Calculated properties

Within r²SCAN, Ca4PdAu2 (space group R-3m) is found to have a volume per atom of 26.0 Å³/atom.

Within r²SCAN, MgRuIr$_{2}$ (space group P4/mmm, No. 123) is found to have a volume per atom of 14.5 Å³/atom.